Computed values

Cu8Pb3O16 (P-4) was studied in DFT-r2SCAN, where its elastic shear modulus equals 43 GPa and its elastic modulus equals 114 GPa.
ZnPd2Ni (P4/mmm) was studied in DFT-r2SCAN, where its elastic shear modulus equals 54 GPa and its elastic modulus equals 148 GPa.
Within r²SCAN+rVV10, SrSeS2 (P-421m) is found to have an elastic shear modulus of 30 GPa and an elastic modulus of 74 GPa.
V9InSn2 (Cmcm) was studied in DFT-PBEsol, where its elastic shear modulus equals 62 GPa and its elastic modulus equals 165 GPa.
Within r²SCAN+U, Mn13O24P2 (I4122) is found to have an elastic shear modulus of 80 GPa and an elastic modulus of 208 GPa.
Within r²SCAN+U, NaCuNi3O8 (R-3m) is found to have an elastic shear modulus of 41 GPa and an elastic modulus of 102 GPa.
FeCoPd2Pt2 (Amm2) was studied in DFT-r2SCAN, where its elastic shear modulus equals 85 GPa and its elastic modulus equals 225 GPa.
Within DFT-r2SCAN, Ba2Li2O3 (I4/mmm) is found to have an elastic shear modulus of 33 GPa and an elastic modulus of 78 GPa.
Within r²SCAN+rVV10, RbTlS3 (P21) is found to have an elastic shear modulus of 8 GPa and an elastic modulus of 20 GPa.
Sn2Cr2Ti4Ge3 (Ibam) was studied in DFT-r2SCAN, where its elastic shear modulus equals 75 GPa and its elastic modulus equals 183 GPa.
RuFe3Sr2Si4 (P1) was studied in DFT-r2SCAN, where its elastic shear modulus equals 60 GPa and its elastic modulus equals 145 GPa.
HfFeP (Pnma) was studied in DFT-r2SCAN, where its elastic shear modulus equals 109 GPa and its elastic modulus equals 269 GPa.
Pd5CoGe3 (Pmm2) was studied in DFT-r2SCAN, where its elastic shear modulus equals 39 GPa and its elastic modulus equals 108 GPa.
cubic Na3SbSe4 (I-43m) was studied in r²SCAN+rVV10, where its elastic shear modulus equals 6 GPa and its elastic modulus equals 18 GPa.
Within DFT-r2SCAN, AlCo4Fe4MnTi3Si3 (Fm-3m) is found to have an elastic shear modulus of 132 GPa and an elastic modulus of 330 GPa.
Within r²SCAN+rVV10, BaSiF6 (R-3m) is found to have an elastic shear modulus of 31 GPa and an elastic modulus of 81 GPa.